DFT results

Task: estimate the LDA result for TaGeAs [I4mm, no. 107].
Answer: computed band-gap energy 0.00 eV

Task: estimate the LDA result for Zr₂SSeTe₂ [P3m1, no. 156] (uniaxial strain ∥ [112̄0]: +1.6%).
Answer: DOS near EF (about ±0.2 eV) 0.434 states/eV per atom

Task: estimate the LDA result for Au₂In₂Se₃S [Pm, no. 6].
Answer: CBM effective mass 0.37 m_e

Task: estimate the HSE12s result for Ni2AgIn [P4/mmm].
Answer: average volume per atom 14.4 Å^3/atom

Task: estimate the optB88-vdW result for In3BN3P [P3m1] (+2% biaxial strain in the (11-20) plane).
Answer: strain energy per atom 9.538 meV atom⁻¹ and direction-averaged in-plane stress σip (positive for tension) 4.843 GPa

Task: estimate the PET-OMat-S (machine-learned potential) result for zinc-blende boron monophosphide ([001], [110] shear strain component = +3%).
Answer: strain energy per atom 5.722 meV atom⁻¹ and shear stress σs 5.141 GPa

Task: estimate the vdW-DF-C09 result for fluorite-type nickel disilicide.
Answer: DOS near EF (about ±0.2 eV) 0.293 states/eV per atom and average Fermi velocity 6.919 10⁵ m/s

Q: What does r2SCAN+rVV10 give for Hf₂SSe₂Te [P3m1, no. 156] ([112̄0] axis strained by +1.5%, remaining dimensions unchanged)?
A: The DOS near EF (about ±0.2 eV) is 0.160 states/eV per atom.